Computed values

Compound; Case; Method; Remark; Defect level (+2/+1) above E_V of a-ZrO2 [eV]
V_O near the a-ZrO2/a-Al2O3 interface; layer: amorphous ZrO2, distance from interface 1: 5.7 Å, bonded atoms: 3 Zr; HISS; "one site in one model; a lower structure may be missing; the same calculation in HSE06 missed its lab check"; 4.77